DFT results

aqueous cleavage of the Si-O bond of Si(CH3)3-OSiH3 (a cluster model of a low-k organosilicate) by acetic acid, 3 further explicit waters, etchant at 1 mol/L, associative path
functional: r²SCAN-D4/SMD//B3LYP-D4
remark: this method missed its lab check
Gibbs free energy of the reactant complex relative to the separated reactants at 25 °C: 25.1 kJ/mol
Gibbs free energy change at 25 °C from the separated reactants to transition state 1 (Si-O bond-forming step): 113.3 kJ/mol
free energy ΔG of the reaction intermediate referenced to infinitely separated reactants (adduct, 25 °C): 109.4 kJ/mol
free energy of the product complex with respect to the isolated reactants at 25 °C: 48.5 kJ/mol

initially unpassivated aluminum (111) surface with bromine adsorbed to an areal density of 7.3 atoms/nm², removal of one surface atom as AlBr(g), 0.83 nm² cell
functional: r²SCAN+rVV10
remark: not checked against measurements; a rebuilt layer, which a real surface needn't reach; an upper bound
lowest removal energy found among the sites, with any ligands supplied by the surface: 2.50 eV

a-Si3N4 with 4.3 NH2/nm² and 4.3 NH/nm², reaction [C2F3O2]* + Mo(CO)6 → [C2F3O2]Mo(CO)5* + CO at a full inhibitor layer of CF3COOH (bound by CF3COOH + NH2* → C2O2F3* + NH3; 3.4 per nm²), less one molecule per cell,, 1.16 nm² cell, gas at 10 Pa
functional: transition-state theory on HSE06-D3(BJ)//r²SCAN+rVV10
remark: not checked against measurements; its edge-sharing tetrahedra may be unusually reactive; one patch of a glass that a learned potential made; the slab has a lower form; with estimated vibrations
log10 of net reaction events per site per second at 150 °C, disregarding competing reactions: -10.9
log10 of net reaction events per site per second at 250 °C, disregarding competing reactions: -8.8
log10 of net reaction events per site per second at 350 °C, disregarding competing reactions: -7.3

the reaction SiCl2OC(CH3)(CHC(CH3)(O))* → acac* + SiCl2* on Ni/Si-terminated NiSi(010) (axes b < a < c), acac: acetylacetonate
functional: optB88-vdW//rev-vdW-DF2
remark: not checked against measurements
reaction energy with each species adsorbed separately: -0.60 eV

bare monoclinic HfO2(-111), reaction Hf(dmae)* + Hdmae(g) → Hf(dmae)2* + H* (on O) (dmae = 2-dimethylaminoethoxide) at a top Hf atom (originally bonded to 6 O), 1.31 nm² cell
functional: rev-vdW-DF2//r²SCAN+rVV10
remark: not checked against measurements; a state may be metastable; crowded by its periodic images
ΔE_rxn for the ligand-uptake step: -1.76 eV

Al/Co-terminated CoAl(110) with an adlayer of H atoms, 0.91 nm² cell
functional: r²SCAN+rVV10//rev-vdW-DF2
remark: not checked against measurements; the slab's lower magnetic state isn't used
average formation energy per adsorbate with respect to H2 gas, 17.6 adsorbates/nm²: -0.63 eV
average formation energy per adsorbate with respect to H2 gas, 19.7 adsorbates/nm²: -0.54 eV
average formation energy per adsorbate with respect to H2 gas, 21.9 adsorbates/nm²: -0.43 eV
average formation energy per adsorbate with respect to H2 gas, 23.0 adsorbates/nm²: -0.37 eV

Cu2O(100) surface bearing 5.6 bridging OH groups per nm², representing the native oxide of copper, HfI4 adsorbed, 1.43 nm² cell, gas at 10 Pa
functional: transition-state theory on optB88-vdW//r²SCAN+rVV10
remark: not checked against measurements; includes a rearrangement of the surface
log10 θ_eq of the intact molecule at 250 °C, neglecting reactions: 0.0

self-trapped holes (a peroxide at charge +2) in amorphous In-Ga oxide (In:Ga = 2:1), on atoms within a few Å of an O site at the top of the valence band, originally bonded to In at 2.02 Å, In at 2.07 Å, In at 2.14 Å, Fermi level at the conduction band minimum, against the perfect film
functional: r2SCAN meta-GGA
remark: a learned potential made the glass; not checked against measurements, and a related check on crystals missed; one site in one model
E_f (q = +2): 2.65 eV

the gas-phase reaction HfCpCl3 + cyclo[OSiH2OSiH2] → Hf(OSiH2OSiH2Cl)CpCl2, second reactant: a molecular model of a siloxane ring of two Si; surface modeled: silica
functional: PBE0-D3(BJ)//ωB97X-D3(BJ)
remark: not checked against measurements
Δ‡H at 298 K (singlet PES, referenced to separated reactants): -40.2 kJ/mol

gas-phase dissociative electron attachment e⁻ + InH2(NMe2) → InH2 + NMe2⁻
functional: PBE0-D3(BJ)//ωB97X-D3(BJ)
remark: not checked against measurements
thermochemical threshold E_th(0 K): 2.16 eV

gaseous MoCl2(OEt)⁺, triplet, cation of: dichloro(ethoxo)molybdenum
functional: PBE0-D3(BJ)//ωB97X-D3(BJ)
remark: the singlet is spin-contaminated, so the true gap is probably about twice this
E(singlet) − E(triplet): 0.28 eV

the gas-phase ion-pair formation e⁻ + BMe2(OAc) → BMe(OAc)⁺ + CH3⁻ + e⁻
functional: CCSD(T)//ωB97X-D3(BJ)
remark: not checked against measurements
thermochemical threshold E_th(0 K): 10.00 eV

reaction Rh(acac)(cod)* → Rh(cyclo[CH2CH2CHCHCH2CHCHCH])(acac)* + H* on Rh(111) precovered with 3.8 NH per nm², 1.57 nm² cell, acac: acetylacetonate, cod: 1,5-cyclooctadiene
functional: rev-vdW-DF2
carbon-hydrogen distance in the activated complex (bond being broken): 1.52 angstrom
imaginary frequency of the transition state (magnitude, rigid slab): 945 cm^-1
q_Bader(ads) at the TS: -0.54 e
ZPE correction to E_a,fwd: -0.20 eV

polar o-ZrO2 with 12.5% of the cations replaced by Sb and 3.12% of the O sites left vacant as compensation, stress-free, one quasi-random Zr28Sb4O62 cell, uniform polarization reversal through the tetragonal structure
functional: r2SCAN meta-GGA
remark: not checked against measurements; probably an upper bound
switching barrier E_b: 34.6 meV per formula unit

α-cristobalite SiO2(101) terminated by 4.9 non-geminal single silanol groups per nm², reaction O-SiH(NMe2)2* + H → O-SiH(NMe2)* + HNMe2 (ligand's removal by a hydrogen atom; following O-H* + SiH(NMe2)3 → O-SiH(NMe2)2* + HNMe2; the grafted Si is bonded to one O of the surface), 1.63 nm² cell
functional: HSE06-D3(BJ)//r²SCAN+rVV10
remark: not checked against measurements; the saddle covers only part of the step
activation energy from the adsorbed state: 0.46 eV
transition-state energy relative to the separated reactants: 0.46 eV
E_a,rev (from adsorbed products): 0.06 eV
overall barrier height, largest energy difference between any state and a later, higher one, counting desorption: 0.46 eV

amorphous InGaZnO_x (In/Ga/Zn molar ratio 1/3/2), Ga atom (bonded to 4 O; 3.13 Å from the defect) at interstitial H (charge -1; as a hydroxyl; nearest metals Zn at 2.4 Å, Zn at 2.5 Å, Zn at 2.8 Å, In at 2.9 Å and Ga at 2.9 Å)
functional: HSE06 on r²SCAN geometries
remark: such values missed their lab check; a learned potential made the glass; metals trap two of the electrons, and in HSE06 such forms are almost never as stable as charge +1
⁷¹Ga QCC (C_Q): -13.0 MHz

O-deficient site (V_O) with added F close to the a-Al2O3/a-InGaZnO4 interface, 2.0 Å into the amorphous Al2O3 from interface 2
functional: HISS
remark: one site in one model; a lower structure may be missing; not checked against measurements
binding energy of F relative to a free F atom (positive if bound), Fermi level at the VBM of amorphous InGaZnO4: 2.21 eV
E_bind of F (isolated-atom reference, positive = stable against loss of the atom), E_F at mid-gap of amorphous InGaZnO4: 3.98 eV
E_b(F) at E_F = E_C of a-InGaZnO4 (vs. free F atom, E_b > 0 means bound): 5.76 eV

single Mo adatom on Mo(110) at +3% biaxial strain
functional: r²SCAN+rVV10
shortest distance to an Mo atom at the most stable adsorption site: 2.38 angstrom
vertical distance above the outermost atom of the clean surface, at the minimum-energy site: 1.76 angstrom
net Bader charge at the lowest-energy adsorption site: -0.15 e
adatom local spin magnetic moment, magnitude, by Hirshfeld analysis at the energetically most favourable site: 0.00 μ_B

AbA-CaC stacking configuration of an R-type MoSe2-on-WSe2 bilayer, sites lettered from the bottom, anions in capitals, strained to a common lattice
functional: rev-vdW-DF2 with spin-orbit coupling
remark: not checked against measurements
E_v(K) vs. top-surface vacuum level: -5.071 eV
layer 1 character of the valence-band maximum (bottom layer = 1): 99 %
layer 2 character of the valence-band maximum (bottom layer = 1): 1 %
E_CBM(0.56 Γ→K) − E_vac (top side): -4.095 eV
layer-projected weight of the conduction band minimum (CBM) on layer 1 from the bottom: 28 %
layer-projected weight of the conduction band minimum (CBM) on layer 2 from the bottom: 72 %

the aqueous cleavage of the Al-O bond of Al(OH)2(H2O)-OSi(OH)3 (a cluster model of a silicate of Al) by HBr, 3 further explicit waters, etchant at 1 mol/L, its parts already together, a path on which the metal first binds the new group
functional: LC-ωPBE-D3(BJ)/SMD//B3LYP-D4
remark: this method missed its lab check; includes the metal's uptake of water; the metal may hold too few waters; forms with a further bridge, which can be much lower, were left out
Gibbs free energy of the reactant complex relative to the separated reactants at 25 °C: -31.5 kJ/mol
Gibbs activation energy ΔG‡ of TS1 measured from the separate reactants (3 H transfers with formation of the Al-Br bond, 25 °C): 9.3 kJ/mol
Gibbs energy with respect to the infinitely separated reactants of the intermediate with the bond intact and a new group other than water coordinated to the metal at 25 °C: 12.6 kJ/mol
Gibbs energy at 25 °C of the second transition state, where the aluminum–oxygen bond breaks, referenced to infinitely separated reactants: 27.4 kJ/mol
free energy of the product complex with respect to the isolated reactants at 25 °C: 3.8 kJ/mol

HfCl4 on the bare (110) surface of rutile SnO2, coverage 0.78 per nm², intact
functional: RPA@PBEsol//r²SCAN+rVV10
remark: not checked against measurements; partly dissociated, with a bond stretched by over 18%; depends on the slab's thickness; at best metastable, as a reacted form is lower in r2SCAN+rVV10
adsorption energy, negative when adsorption is favourable: -2.94 eV

O2 interstitial in amorphous In-Zn oxide with a cation ratio of In:Zn = 1:2, at a site beside a void where it rests at charge 0 as a triplet O2 molecule, with O bonded to In at 2.52 Å, In at 2.55 Å, and O bonded to Zn at 2.49 Å, Fermi level at the conduction band minimum, against O2 gas
functional: HSE06 (relaxed in HSE06)
remark: a learned potential made the glass; not checked against measurements, and a related check on crystals missed; without dispersion; one site in one model; includes a lasting rearrangement of the glass
E_f (q = -2): 0.23 eV

gas-phase electron–SiFBr3 collision process yielding the SiBr3⁺ fragment ion, a neutral F atom and 2 free electrons
functional: B2GP-PLYP-D3(BJ)//ωB97X-D3(BJ)
remark: not checked against measurements
thermochemical threshold E_th(0 K): 13.88 eV

solid Ti(dme)Cl4, molecular crystal, space group I-42d, 4 formula units per primitive cell
functional: r²SCAN-D4//rev-vdW-DF2
remark: the same calculation in rev-vdW-DF2 missed its lab check on differences between like compounds
static-lattice sublimation energy: 109.2 kJ/mol
heat of sublimation at 298 K (approximated as static energy − 2RT): 104.3 kJ/mol
D4 dispersion correction to the static sublimation energy: 46.8 kJ/mol

splitting of surface-bound (CH3)3CNH2 into surface-bound (CH3)3CNH and one hydrogen adatom on the molybdenum/silicon-terminated (110) face of tetragonal MoSi2
functional: rev-vdW-DF2
remark: not checked against measurements
reaction energy with each species adsorbed separately: 0.16 eV

dimerized Si(100) (2×1) fully covered by NH2/H pairs, one per dimer, with the NH2 groups in line along one side of the row, F atom (bonded to Si of the surface; one of 3 alike) of reacted ClF3 (split into Cl (on Si) and 3 × F (on Si)), coverage 0.85 per nm²
functional: HSE06 ΔSCF on r²SCAN+rVV10 geometries
remark: not checked against measurements; other products may be lower
chemical shift ΔE_b of the F 1s photoelectron line against its mean position for the different Cl-bonded F atoms in ClF3 vapour: -3.86 eV

amorphous InGaZnO_x (In/Ga/Zn molar ratio 2/1/1), O atom (bonded to 3 In and 1 Zn; 3.59 Å from the defect) at an O vacancy (charge 0; the missing O was bonded to 2 In and 2 Zn; nearest metals Zn at 1.6 Å, Zn at 1.9 Å, In at 2.1 Å, In at 2.5 Å and Ga at 3.4 Å)
functional: HSE06 on r²SCAN geometries
remark: such values missed their lab check; a learned potential made the glass
¹⁷O quadrupolar coupling constant C_Q: 3.88 MHz

a-InGaO (In:Ga = 1:1), O atom (bonded to 1 In and 3 Ga; 3.56 Å from the defect) at interstitial H (charge +1; as a hydroxyl; nearest metals Ga at 2.4 Å, In at 2.7 Å, Ga at 3.0 Å, Ga at 3.0 Å and In at 3.1 Å)
functional: LAK on r²SCAN geometries
remark: such values missed their lab check; a learned potential made the glass
¹⁷O quadrupolar coupling constant C_Q: -2.86 MHz

polar o-ZrO2 with 3.12% of the cations replaced by Be and 1.56% of the O sites left vacant as compensation, (001) film at +2% biaxial strain, one quasi-random Zr31BeO63 cell, single domain, axis 1 the long one and 3 along the polarization as counted from fluorite
functional: r²SCAN+rVV10
remark: not checked against measurements
d33,f along the film normal: -16.16 pm/V

the gas-phase dissociative electron attachment e⁻ + PtBr → Pt⁻ + Br
functional: PBE0-D3(BJ)//ωB97X-D3(BJ)
remark: not checked against measurements; includes a large, rough spin-orbit shift
thermochemical threshold E_th(0 K): 1.03 eV

iPrOH adsorbed on bare θ-TaN(0001), ending in Ta, coverage 1.12 per nm², reacted: split into C3H7O (on Ta) and H (on Ta), 1 O-H bond opened
functional: rev-vdW-DF2
remark: the same calculation in r2SCAN+rVV10 missed its lab check; the surface is metastable, as it has a lower form; other products may be lower
reactive adsorption energy relative to the gas-phase molecule (negative = exothermic): -4.20 eV

gas-phase reaction YCl2(NiPr2) → YCl2 + NiPr2
functional: ωB97M-V//PBE0-D3(BJ)
remark: not checked against measurements
ΔH_diss(298 K) of the bond: 385.5 kJ/mol
ΔG (298 K, 1 bar): 331 kJ/mol
ΔG (500 K, 1 bar): 291 kJ/mol
ΔG (700 K, 1 bar): 252 kJ/mol